formula  system  method  remark  average adatom–adatom binding energy per atom of the cluster, isolated-adatom reference (positive = attractive) [eV]  per-atom energy with the bulk metal as zero [eV]  cluster binding energy per atom with respect to atoms in vacuum (> 0 if bound) [eV]
adsorbed nickel cluster of 3 atoms on clean GaAs(110)  best structure found, including reacted configurations  PBEsol  the same calculation in r2SCAN+rVV10 missed its lab check; an atom lies within the surface; it reacts with the surface, and a lower structure may well be missing  0.19  0.65  4.81